HfMoO5 (space group Pmn21), at p = 4 GPa by HSE06@PBE -> calculated band gap 2.4 eV
TaSnS4, sheet by DFT (r2SCAN) -> density of states within about 0.2 eV of the Fermi level 0.404 states/eV per atom
SnS2, atomically thin sheet, uniaxial Δa/a0 = +1.6%, with a the shortest lattice vector by PW91 -> calculated smallest direct gap 1.769 eV
Hf3SnS8 (space group I-42m) by DFT-PBEsol -> hole mass (harmonic mean over directions) 0.548 m_e
Hf3N2 (space group R3m), (10-10) in-plane biaxial strain of -1.6% by DFT-PBE -> lattice constant c 23.44 Å, density 13.68 g/cm³, mean distance to the nearest neighbour 2.226 Å, shortest distance from N to its first shell of neighbours 2.210 Å, longest distance from N to its first shell of neighbours 2.327 Å, strain normal to the (10-10) plane 1.051 %
PbAs2O6 (space group P-31m) by DFT-PBEsol -> volume 13 Å³/atom
LaFe2BiO6 (space group R32) by hybrid DFT (HSE06) -> net moment 1.0 μB/atom
Ag (space group C2/m) by DFT-PBE -> density 10.05 g/cm³, mean distance to the nearest neighbour 2.906 Å, lattice constant a 4.117 Å, lattice constant b 4.166 Å, lattice constant c 2.906 Å, β of the conventional cell 134.3 °; vs experimental value: Ag (phase not stated): density 10.5 g/cm³ (293 K, cubic)
TiV2NbO8 (space group Cmmm), (100) in-plane biaxial strain of +2.4% by DFT-PBEsol -> volume 11 Å³/atom
InAlPAs (space group R3m) by GFN1-xTB (tight binding) -> volume 24 Å³/atom
CaF2 (space group Fm-3m), +2% biaxial strain in the (001) plane by WC -> energy relative to the unstrained cell 6.122 meV/atom, mean in-plane stress, positive in tension 3.489 GPa
TlBiSe2 (space group R-3m), at 6 GPa by MACE-MPA-0 (machine-learned potential) -> volume 27 Å³/atom
AgMg (space group R-3m) by DFT-PBE (remark: doubtful) -> mean Fermi velocity 11.25 10⁵ m/s
SnSiGe2 (space group P-4m2) by PBE0 -> calculated smallest direct gap 1.098 eV
GaScO3 (space group Cm), sheared by +1.8% between the [001] and [010] axes by rev-vdW-DF2 -> calculated smallest direct gap 2.900 eV
LaLuTi2O6 (space group I-42m) by HSE03 -> calculated band gap 0.0 eV